Pt6HfSc (space group P4/mmm, no. 123); r2SCAN+SOC; electronic DOS in a window of about ±0.4 eV centered on the Fermi energy 0.448 states/eV per atom